compound; space group; method; result
Cs4TlF5; I4; r²SCAN+D4; mh* (harmonic average over directions) 2.389 mₑ
HfZr2Ta3Mn6; Cmmm; DFT-r2SCAN; "ρ_calc 11.40 g/cc; mean nearest-neighbour (NN) spacing 2.662 Å; unit cell dimension a 4.383 Å; b-axis lattice constant 13.14 Å; c-axis lattice parameter 6.243 Å; average distance between Hf and its 8 nearest neighbours 2.737 Å"
VZn3Ga3; R-3m; r²SCAN+SOC; electronic density of states near the Fermi level (within about 0.2 eV) 0.250 states/eV per atom
Li4AgAu3Se4; C2/m; WC; calculated smallest direct gap 1.759 eV